Crystal & Symmetry & Method & Remark & Formation energy [eV/atom] \\
\hline
ordered HgSn$_{0.5}$Ge$_{0.5}$P$_2$ & I$\bar{4}$, no. 82 & WC & - & 0.00 \\
YSe & F$\bar{4}$3m, no. 216 & BLYP & - & -1.50 \\
Os$_2$B$_3$ & P6$_3$/mmc, no. 194 & MACE-MPA-0 (machine-learned potential) & - & -0.27 \\
ZnCu$_7$ & Fm$\bar{3}$m, no. 225 & LDA & - & -0.04 \\
Nb$_4$CoNi$_3$Ge$_4$ & I$\bar{4}$2m, no. 121 & PET-OMat-S (machine-learned potential) & - & -0.45 \\
Sr2TiNbO6 & I4/m & PBEsol & - & -3.11 \\
Na2PbSiSe4 & I-42m & HSE06 & - & -0.79 \\
Ni$_3$Cu$_2$Ga & Cmmm, no. 65 & PBEsol & - & -0.19 \\
SrHfPb$_2$O$_6$ & F$\bar{4}$3m, no. 216 & PBEsol & - & -2.11 \\
HfZrNbSb & I4/mmm, no. 139 & PBEsol & - & -0.40 \\
LaZnAl$_2$Ge & I4mm, no. 107 & PET-OMAD-S (machine-learned potential) & - & -0.44 \\
NbVPd$_{10}$ & C2/m, no. 12 & BEEF-vdW & - & -0.26 \\
Ti6IrCu & I4/mmm & LDA & doubtful: it includes the strain energy of another functional's geometry & -0.28 \\
CrIr$_4$ & I4/m, no. 87 & r2SCAN & doubtful: it includes the strain energy of another functional's geometry & -0.06 \\
tetragonal Mn$_{2}$YGeSi & I4mm & RPA@PBEsol & doubtful: it includes the strain energy of another functional's geometry & -0.60 \\
ordered Sc$_2$S$_{0.5}$Te$_{2.5}$ & C2/m, no. 12 & r2SCAN & - & -1.48 \\